Calculated properties

r2SCAN+U predicts that CrPaAsO6 in P-31c has a magnetisation μ_0M of 0.24 T and a spin polarisation at the Fermi level of 19 %.
r²SCAN gives Ti2Au8Al in Immm an average atomic basin volume of titanium from Bader analysis of 9.9 Å^3, an average atomic basin volume of gold from Bader analysis of 20.4 Å^3 and an average atomic basin volume of aluminum from Bader analysis of 6.5 Å^3.
HSE gives Cs2Rb6KF in P1 a calculated electronic band gap of 0.0 eV.
r²SCAN gives Au5In4Ga in P1 a ⟨q_Bader⟩(Au) of -0.70 e, a ⟨q_Bader⟩(In) of 0.73 e and a ⟨q_Bader⟩(Ga) of 0.59 e.
r2SCAN+U predicts that Y3FeO6 in Cmc21 has a band-gap shift per unit pressure of -7.2 meV/GPa, a calculated dE_g/d ln V of 1.07 eV, a calculated change in the smallest direct energy gap per unit volumetric strain of 0.71 eV, a slope of ln(magnetic moment) vs. ln(volume) of 0.01 and a bulk modulus −V(∂P/∂V) of 147 GPa.
r²SCAN gives Sr3MgRu2O9 in P21/c a Néel temperature of 198 K, a mean-field estimate of the ordering temperature of 362 K, a Θ_CW of -584 K, a magnon bandwidth of 74 meV and a largest spin-wave velocity of 39 km s⁻¹.
r2SCAN+rVV10 predicts that C5H12GaN in P21/c has a m_e* (DOS) of 3.3 mₑ, a conduction band effective density of states N_c at 300 K of 1.5e+20 cm⁻³, a CB1–CB2 separation of 0.00 eV, an effective mass of holes of 1.8 mₑ, an effective hole mass for density of states calculations of 2.1 mₑ and an effective valence band density of states (300 K) of 7.5e+19 cm⁻³.
r²SCAN gives Sc2Rh4Pd2B in I4/mmm a reflectivity for light of wavelength 450 nm of 57 %, a reflectivity for light of wavelength 550 nm of 57 %, a reflectivity for light of wavelength 633 nm of 54 % and a reflectivity for light of wavelength 650 nm of 53 %.
r²SCAN predicts that FePd2Pt in P21/m has a magnetisation μ_0M of 0.88 T and a spin polarisation at the Fermi level of -50 %.
r²SCAN gives La6AuIn2 in P-62m a La–Au nearest-neighbor distance of 3.08 Å and a La–In nearest-neighbor distance of 3.45 Å.
r²SCAN gives Mn4CoZnN2 in P-6m2 a principal component of the electric field gradient at the cobalt site of -4.70 ×10²¹ V/m², an asymmetry parameter η of the Co EFG tensor of 0.95, a magnitude of e²qQ/h at the Co site of 47.7 MHz, a highest NQR transition frequency for Co of 9.22 MHz, a principal component of the electric field gradient at the zinc site of -5.64 ×10²¹ V/m² and an asymmetry parameter η of the Zn EFG tensor of 0.02.
r2SCAN+rVV10 predicts that C19H13N in C2/c has an electron band mass of 3.70 mₑ.
r²SCAN gives NaLiPd2F6 in R3 a net magnetic moment μ of 0.0 μB/atom.
r²SCAN gives BaMg2ZnGa in I4mm a ΔE_f of -0.3 eV per atom.
r2SCAN+rVV10 gives C6H8FeN8O2S2 in C2/c an O–H nearest-neighbor distance of 0.97 Å, a C–H nearest-neighbor distance of 1.08 Å, a C–N nearest-neighbor distance of 1.18 Å, a C–S nearest-neighbor distance of 1.62 Å and a Fe–N nearest-neighbor distance of 2.04 Å.
r²SCAN predicts that Ca4Ag5Si3 in Cm has an average atomic basin volume of calcium from Bader analysis of 14.1 Å^3, an average atomic basin volume of silver from Bader analysis of 25.2 Å^3 and an average atomic basin volume of silicon from Bader analysis of 24.0 Å^3.